Computed values

| compound | system | method | remark | result |
|---|---|---|---|---|
| reaction SiH2Cl2* → SiH2Cl* + Cl* on Si-terminated PtSi(011) (axes b < a < c) precovered with 6.3 Cl per nm² | lateral cell area: 1.58 nm² | RPBE//rev-vdW-DF2 | the layer rearranges into a higher form than its reference, and a lower one may exist; the surface itself rearranges; the barrier may be too high, as the path starts above the reactants' lowest state | reverse activation barrier from the separately adsorbed products 1.65 eV |
| dissociation of adsorbed CoCl$_2$ into adsorbed CoCl and Cl on Co/Si-terminated CoSi(100) with 15.4 preadsorbed H atoms per nm² | lateral cell area: 1.17 nm² | r²SCAN+rVV10//rev-vdW-DF2 | the same calculation in rev-vdW-DF2 missed its lab check on clean surfaces' barriers; the energy of spin polarization is rev-vdW-DF2's; the program warned about an electronic state; the barrier may be too high, as the path starts above the reactants' lowest state; the slab's lower magnetic state isn't used; may be off by tenths of an eV, from the treatment of spin | reverse activation barrier from the separately adsorbed products 0.79 eV |
| formation of CHC* and adsorbed atomic carbon from CCHC* on rhodium (211) precovered with O at an areal density of 19.7 at./nm² | lateral cell area: 1.07 nm² | r²SCAN+rVV10//rev-vdW-DF2 | the same calculation in rev-vdW-DF2 missed its lab check on clean surfaces' barriers; the surface itself rearranges; the layer rearranges into a higher form than its reference, and a lower one may exist; an adsorbed state may be short-lived; the energy of spin polarization is rev-vdW-DF2's; may include a further rebuilding of the surface; the slab's lower magnetic state isn't used | reverse activation barrier from the separately adsorbed products 1.81 eV |
| reaction (Cp)* → cyclo[CCHCHCHCH]* + H* on Ni-terminated δ-Ni2Si(100) (axes b < a < c) precovered with 15.3 Si per nm² | lateral cell area: 1.05 nm² | rev-vdW-DF2 | this method missed its lab check on clean surfaces' barriers; the barrier may be too high, as the path starts above the reactants' lowest state | reverse activation barrier from the separately adsorbed products 1.46 eV; transition-state energy relative to that on the clean surface, both referenced to the gas phase 1.19 eV |
| reaction H2* → 2 H* on Al-terminated Al3Ta(110) precovered with 21.5 H per nm² | lateral cell area: 1.4 nm² | RPBE//rev-vdW-DF2 | the layer rearranges into a higher form than its reference, and a lower one may exist; the barrier may be too high, as the path starts above the reactants' lowest state; the layer is metastable; the products may have a lower form, or attract | reverse activation barrier from the separately adsorbed products 0.70 eV |
| HI* dissociation into H* and I* on Cl-covered Ru(0001) (6.9 Cl atoms nm⁻²) | lateral cell area: 1.02 nm² | RPBE//rev-vdW-DF2 | - | reverse activation barrier from the separately adsorbed products 1.32 eV |
| dissociation of adsorbed HCOOH to adsorbed COOH and H on Ir(211) with 1.6 preadsorbed acetylacetonate ligands per nm² | 1.82 nm² cell, acac: acetylacetonate | RPBE//rev-vdW-DF2 | the layer has a lower arrangement that the search missed; counts from the reactant's rearranged layer; the top may be too high, as its layer is in a higher form than the reactant's; the search may have missed a lower arrangement of the layer | reverse activation barrier from the separately adsorbed products 1.50 eV |
| SiH$_4$* + Br* → SiH$_3$* + HBr* on Si-terminated Mo$_3$Si(110) with a Br precoverage of 7.4 per nm² | lateral cell area: 1.35 nm² | RPBE//rev-vdW-DF2 | the layer rearranges into a higher form than its reference, and a lower one may exist; an adsorbed state may be short-lived; the barrier may be too high, as the path starts above the reactants' lowest state; only an estimate, as no saddle converged | reverse activation barrier from the separately adsorbed products 3.55 eV |
| Si$_2$H$_6$* → SiH$_3$SiH$_2$* + H* over Si-terminated CoSi$_2$(111) in the presence of 3.6 CO per nm² | lateral cell area: 1.12 nm² | optB88-vdW//rev-vdW-DF2 | the same calculation in rev-vdW-DF2 missed its lab check on clean surfaces' barriers; an adsorbed state may be short-lived | reverse activation barrier from the separately adsorbed products 1.07 eV |
| dissociation of adsorbed CH$_3$CH$_2$OH to adsorbed CH$_2$CH$_2$OH and H on Mo(110) with 2.3 preadsorbed acetylacetonate ligands per nm² | 1.75 nm² cell, acac: acetylacetonate | RPBE//rev-vdW-DF2 | the layer has a lower arrangement that the search missed | reverse activation barrier from the separately adsorbed products 0.84 eV |
| Si$_3$H$_8$(a) → SiH$_3$SiHSiH$_3$(a) + H(a) on Si-terminated t-MoSi$_2$(112) predosed to a coverage of 6.5 Br atoms/nm² | lateral cell area: 1.24 nm² | r²SCAN+rVV10//rev-vdW-DF2 | the same calculation in rev-vdW-DF2 missed its lab check on clean surfaces' barriers; the surface itself rearranges; the layer rearranges into a higher form than its reference, and a lower one may exist; the layer has a lower arrangement that the search missed | reverse activation barrier from the separately adsorbed products 1.31 eV |
| the reaction Si3H8* → SiH3SiHSiH3* + H* on Si-terminated C54-TiSi2(111) precovered with 3.7 N(CH3)2 per nm² | 1.36 nm² cell | r²SCAN+rVV10//rev-vdW-DF2 | the same calculation in rev-vdW-DF2 missed its lab check on clean surfaces' barriers; the surface itself rearranges; the layer rearranges into a higher form than its reference, and a lower one may exist | reverse activation barrier from the separately adsorbed products 0.51 eV |
| Si$_2$H$_6$(a) → SiH$_3$SiH$_2$(a) + H(a) on Si-terminated t-WSi$_2$(112) predosed to a coverage of 12.9 O atoms/nm² | lateral cell area: 1.24 nm² | RPBE//rev-vdW-DF2 | the surface itself rearranges; may include a further rebuilding of the surface | reverse activation barrier from the separately adsorbed products 1.41 eV; saddle-point energy with respect to the gaseous reactant 1.55 eV |
| surface step Si$_3$H$_8$(ads) → SiH$_3$SiH$_2$(ads) + SiH$_3$(ads) on Ni/Si-terminated NiSi(111) with a preadsorbed Cl coverage of 6.9 nm⁻² | lateral cell area: 1.16 nm² | r²SCAN+rVV10//rev-vdW-DF2 | the same calculation in rev-vdW-DF2 missed its lab check on clean surfaces' barriers | reverse activation barrier from the separately adsorbed products 2.95 eV; saddle-point energy with respect to the gaseous reactant 1.41 eV |
| the reaction SiH2I2* → SiH2I* + I* on Si-terminated TaSi2(10-12) precovered with 7.9 Br per nm² | 1.53 nm² cell | rev-vdW-DF2 | this method missed its lab check on clean surfaces' barriers; the surface itself rearranges; the layer rearranges into a higher form than its reference, and a lower one may exist; an adsorbed state may be short-lived; the layer has a lower arrangement that the search missed; may include a further rebuilding of the surface; only an estimate, as no saddle converged | reverse activation barrier from the separately adsorbed products 1.84 eV |
| the reaction H2* → 2 H* on Al-terminated θ-CuAl2(001) precovered with 21.9 H per nm² | 1.46 nm² cell | optB88-vdW//rev-vdW-DF2 | the same calculation in rev-vdW-DF2 missed its lab check on clean surfaces' barriers; the surface itself rearranges; the layer rearranges into a higher form than its reference, and a lower one may exist | reverse activation barrier from the separately adsorbed products 0.84 eV; saddle-point energy with respect to the gaseous reactant 1.46 eV; transition-state energy relative to that on the clean surface, both referenced to the gas phase 0.84 eV |
| reaction Si2H6* → 2 SiH3* on Ru/Si-terminated CsCl-type RuSi(110) precovered with 3.1 PF3 per nm² | lateral cell area: 0.97 nm² | optB88-vdW//rev-vdW-DF2 | the same calculation in rev-vdW-DF2 missed its lab check on clean surfaces' barriers; the barrier may be too low, as DFT didn't follow the whole path | reverse activation barrier from the separately adsorbed products 1.28 eV; saddle-point energy with respect to the gaseous reactant -1.03 eV; transition-state energy relative to that on the clean surface, both referenced to the gas phase 0.67 eV |
| CoCl$_2$* → CoCl* + Cl* on Al/Co-terminated CoAl(110) with 5.5 preadsorbed C$_2$H$_5$ per nm² | lateral cell area: 0.91 nm² | optB88-vdW//rev-vdW-DF2 | the same calculation in rev-vdW-DF2 missed its lab check on clean surfaces' barriers; the program warned about an electronic state; the layer rearranges into a higher form than its reference, and a lower one may exist; the saddle has no imaginary mode on a rigid slab; the search may have missed a lower arrangement of the layer | reverse activation barrier from the separately adsorbed products 1.12 eV |
| dissociation of SiH$_3$Cl* into SiH$_3$* and Cl* on the Si-terminated NbSi$_2$(10$\bar{1}$2) surface precovered with 13.7 Si atoms/nm² | lateral cell area: 1.53 nm² | r²SCAN+rVV10//rev-vdW-DF2 | the same calculation in rev-vdW-DF2 missed its lab check on clean surfaces' barriers; the surface itself rearranges; the layer has a lower arrangement that the search missed | reverse activation barrier from the separately adsorbed products 1.81 eV |
| step HCl* → Cl* + H* on the Si-terminated IrSi(011) surface, axes b < a < c, with a P precoverage of 10.2 nm⁻² | lateral cell area: 1.57 nm² | r²SCAN+rVV10//rev-vdW-DF2 | the same calculation in rev-vdW-DF2 missed its lab check on clean surfaces' barriers; the surface itself rearranges; the layer rearranges into a higher form than its reference, and a lower one may exist; an adsorbed state may be short-lived | reverse activation barrier from the separately adsorbed products 0.84 eV |
| elementary step SiH$_2$I$_2$* → SiHI$_2$* + H* on the Si termination of NiSi$_2$(111) at 8.7 nm⁻² Cl precoverage | lateral cell area: 1.15 nm² | optB88-vdW//rev-vdW-DF2 | the same calculation in rev-vdW-DF2 missed its lab check on clean surfaces' barriers; the surface itself rearranges; an adsorbed state may be short-lived; the layer rearranges into a higher form than its reference, and a lower one may exist | reverse activation barrier from the separately adsorbed products 1.16 eV |
| reaction Si$_3$H$_8$* → SiH$_3$SiHSiH$_3$* + H* on Si-terminated MnP-type RhSi(011) (axes b < a < c) precovered with 8.8 Cl per nm² | lateral cell area: 1.58 nm² | rev-vdW-DF2 | this method missed its lab check on clean surfaces' barriers; an adsorbed state may be short-lived; the barrier may be far too high, as the path may not begin at the reactant's lowest pose; the layer rearranges into a higher form than its reference, and a lower one may exist; the barrier may be too low, as DFT didn't follow the whole path | reverse activation barrier from the separately adsorbed products 2.00 eV |
| dissociation of adsorbed Al(CH$_3$)$_3$ into adsorbed Al(CH$_3$)$_2$ and CH$_3$ on the Al/Sc-terminated Al$_3$Sc(111) surface bearing 4.3 N(CH$_3$)$_2$ per nm² | lateral cell area: 1.16 nm² | rev-vdW-DF2 | this method missed its lab check on clean surfaces' barriers; the saddle has no imaginary mode on a rigid slab; the layer rearranges into a higher form than its reference, and a lower one may exist; the barrier may be too low, as DFT didn't follow the whole path | reverse activation barrier from the separately adsorbed products 1.34 eV; saddle-point energy with respect to the gaseous reactant 0.36 eV |
| AlH(CH$_3$)$_2$* → Al(CH$_3$)$_2$* + H* step on NiAl(110) with Al/Ni termination and a dmap precoverage of 2.4 nm⁻² | 1.64 nm² cell, dmap: 1-dimethylamino-2-propoxide | optB88-vdW//rev-vdW-DF2 | the same calculation in rev-vdW-DF2 missed its lab check on clean surfaces' barriers; the layer rearranges into a higher form than its reference, and a lower one may exist; the layer rearranges into a lower form than its reference; the layer has a lower arrangement that the search missed; only an estimate, as no saddle converged; the top lies below the separated reactants or products | reverse activation barrier from the separately adsorbed products -0.05 eV |